Computed values

rev-vdW-DF2 run on reaction of adsorbed H2 with adsorbed O to give adsorbed OH and adsorbed H on Ru(0001) pre-covered with 11.8 O atoms per nm², periodic surface cell of 1.02 square nanometres finished: H-H distance in the transition state (breaking bond) = 0.97 Å, H-O distance in the transition state (forming bond) = 1.35 Å, magnitude of the transition state's imaginary frequency (rigid slab) = 1247 cm-1, net Bader charge on the adsorbate in the transition state = -0.65 e, zero-point correction to the forward barrier = 0.03 eV